Calculated properties

Ti3TaS8 (R-3m) by r2SCAN+rVV10 => wavelength of the reflectance dip 410 nm, reflectance at the dip 19 %
Mo5Cr (Cmmm) by r²SCAN => wavelength of the reflectance dip 400 nm, reflectance at the dip 57 %
Mg2RuGe2 (C2/m) by r²SCAN => wavelength of the reflectance dip 470 nm, reflectance at the dip 45 %
Ba2ZnIn2 (C2/m) by r²SCAN => wavelength of the reflectance dip 600 nm, reflectance at the dip 48 %
BiTiS2 (P2/c) by r²SCAN => wavelength of the reflectance dip 560 nm, reflectance at the dip 42 %
LaYCu2Ge2 (P-3m1) by r²SCAN => wavelength of the reflectance dip 450 nm, reflectance at the dip 36 %
Rh2ZnSi (Fm-3m) by r²SCAN => wavelength of the reflectance dip 570 nm, reflectance at the dip 44 %
Ba3RhBi (Pm-3m) by r2SCAN+rVV10 => wavelength of the reflectance dip 410 nm, reflectance at the dip 38 %
ZrAgZnSn (Pmmm) by r²SCAN => wavelength of the reflectance dip 670 nm, reflectance at the dip 47 %
ZrTa4S8 (P6_3/mmc) by r²SCAN => wavelength of the reflectance dip 420 nm, reflectance at the dip 32 %
AgAuZn2 (Fm-3m) by r²SCAN => wavelength of the reflectance dip 530 nm, reflectance at the dip 47 %
Y4GeBi2Se (P2/m) by r2SCAN+rVV10 => wavelength of the reflectance dip 490 nm, reflectance at the dip 34 %
Ca2NiAl3 (P6_3/mmc) by r²SCAN => wavelength of the reflectance dip 540 nm, reflectance at the dip 53 %
RuIr (Pmma) by r²SCAN => wavelength of the reflectance dip 650 nm, reflectance at the dip 63 %
TaPd3Au2 (Cmmm) by r²SCAN => wavelength of the reflectance dip 530 nm, reflectance at the dip 53 %
Ti3Zn2Ga4 (C2/m) by r²SCAN => wavelength of the reflectance dip 470 nm, reflectance at the dip 42 %
MgNiPdSn (F-43m) by r²SCAN => wavelength of the reflectance dip 620 nm, reflectance at the dip 33 %
La4GeAs2Te (P2/m) by r2SCAN+rVV10 => wavelength of the reflectance dip 580 nm, reflectance at the dip 31 %
LaCu2In2 (I4/mmm) by r²SCAN => wavelength of the reflectance dip 410 nm, reflectance at the dip 41 %
SrCu9Si2 (I4_1/amd) by r²SCAN => wavelength of the reflectance dip 520 nm, reflectance at the dip 49 %
AgAu5Zn6 (Cmmm) by r²SCAN => wavelength of the reflectance dip 410 nm, reflectance at the dip 64 %
Ba4AgP (P4/mmm) by r²SCAN => wavelength of the reflectance dip 660 nm, reflectance at the dip 18 %
Ga2Al (P4/mmm) by r²SCAN => wavelength of the reflectance dip 470 nm, reflectance at the dip 72 %
Ca3MgAl8 (R3m) by r²SCAN => wavelength of the reflectance dip 570 nm, reflectance at the dip 59 %